Computed values

[LDA] anatase TiO2:La,Ta (1 La and 1 Ta at Ti sites, 16-formula-unit cell), lowest-energy configuration found, zero stress (remark: the same calculation in r2SCAN+rVV10 missed its lab check; the rutile cell is partly reconstructed; the rutile cell can't hold a distortion that may lower it; these methods wrongly put other TiO2 phases below rutile): ΔE vs. rutile = -25.4 meV per formula unit
[r²SCAN+rVV10] anatase TiO2 supercell of 12 formula units with 2 Ti replaced by B and 1 O vacancy, lowest-energy configuration found, zero stress (remark: this method missed its lab check; the rutile cell is partly reconstructed; the rutile cell can't hold a distortion that may lower it; these methods wrongly put other TiO2 phases below rutile): ΔE vs. rutile = 15.7 meV per formula unit
[HSE06 on r²SCAN+rVV10 geometries] α-PbO2-type TiO2 with 2 In for Ti and 2 Ta for Ti in 8 formula units, lowest arrangement found, stress-free (remark: the same calculation in r2SCAN+rVV10 missed its lab check; these methods wrongly put other TiO2 phases below rutile; the α-PbO2-type cell's phonons weren't tested): ΔE vs. rutile = -83.4 meV per formula unit
[HSE06 on r²SCAN+rVV10 geometries] anatase TiO2:Y,Sb (1 Y and 1 Sb at Ti sites, 8-formula-unit cell), lowest-energy configuration found, zero stress (remark: the same calculation in r2SCAN+rVV10 missed its lab check; these methods wrongly put other TiO2 phases below rutile): ΔE vs. rutile = -53.9 meV per formula unit
[GGA-PBEsol] brookite TiO2 with 4 La for Ti and 2 O vacancies in 8 formula units, lowest-energy configuration found, zero stress (remark: the same calculation in r2SCAN+rVV10 missed its lab check; the rutile cell is probably only metastable; the rutile cell is partly reconstructed; the brookite cell is probably only metastable; the brookite cell is partly reconstructed; these methods wrongly put other TiO2 phases below rutile; the brookite cell's phonons weren't tested): ΔE vs. rutile = -89.0 meV per formula unit
[GGA-PBEsol] anatase TiO2:Y,W (2 Y and 1 W at Ti sites, 8-formula-unit cell), lowest-energy configuration found, zero stress (remark: the same calculation in r2SCAN+rVV10 missed its lab check; the anatase cell is partly reconstructed; these methods wrongly put other TiO2 phases below rutile): ΔE vs. rutile = -104.0 meV per formula unit
[HSE06 on r²SCAN+rVV10 geometries] TiO2 (structure type α-PbO2) with Hf-for-Ti substitution at a level of 4 Hf per 8 f.u., one special quasirandom structure, stress-free (remark: the same calculation in r2SCAN+rVV10 missed its lab check; these methods wrongly put other TiO2 phases below rutile; the α-PbO2-type cell's phonons weren't tested): ΔE vs. rutile = -41.2 meV per formula unit
[r²SCAN+rVV10] anatase TiO2 with 1 Ca for Ti and 2 Ta for Ti in 16 formula units, lowest arrangement found, stress-free (remark: this method missed its lab check; the rutile cell can't hold a distortion that may lower it; these methods wrongly put other TiO2 phases below rutile): ΔE vs. rutile = 17.6 meV per formula unit